At the r2SCAN+rVV10 level, a neutral Se vacancy (V_Se) in WMoS3Se [P3m1, no. 156] (24-atom cell, from the pure elements) (remark: doubtful: it includes the strain energy of another functional's geometry) shows a defect formation enthalpy ΔH_f of 2.6 eV.